Simulation summary

* 8-formula-unit BaZrO3 perovskite supercell with 4 Ca substituted for Ba, single quasirandom configuration, fully relaxed at zero pressure: HSE06 on r2SCAN+rVV10 geometries (remark: not checked against measurements; the perovskite cell's tilts and polarity may come from its cation order) energy with respect to 0.5 BaZrO3 + 0.5 CaZrO3 in their perovskite phases 184.6 meV per formula unit